DFT results

ordered Ba₁.₅Ca₀.₅Ag (C2/m) by r2SCAN meta-GGA → volume 43.7 Å^3/atom
Y₂Pd₅Zn₂In (P4/mbm) by r2SCAN meta-GGA → ε′(633 nm) -7.8, imaginary permittivity ε″ at 633 nm 16